r2SCAN gives CuNO₃ (#167) a mean Bader basin volume (Cu) of 10.4 Å³, a mean Bader basin volume (N) of 5.6 Å³ and a mean Bader basin volume (O) of 11.2 Å³.
r2SCAN gives Mg3In3Sn2 (Pmmm) a mean Bader basin volume (Mg) of 8.2 Å³, a mean Bader basin volume (In) of 30.4 Å³ and a mean Bader basin volume (Sn) of 37.9 Å³.